DFT results

underdense amorphous InGaZnO4 of density 5.24 g/cm³, O atom (bonded to 2 In, 1 Ga and 1 Zn; 2.87 Å from the defect) at an O vacancy holding two H (charge +2; as one H on metal and a hydroxyl; the missing O was bonded to 2 Ga and 1 Zn; nearest metals Ga at 1.9 Å, Ga at 1.9 Å, Zn at 2.6 Å, In at 3.6 Å and Ga at 3.8 Å) by r2SCAN (remark: not checked against measurements; a learned potential made the glass; without the cell's charged background, about 0.2 eV higher per unit of positive charge; with the core hole its sign may differ) -> initial-state O 1s binding-energy shift (relative to its element's mean in the defect-free film) 0.23 eV, initial-state O 1s binding-energy shift (relative to the same atom without the defect) 0.22 eV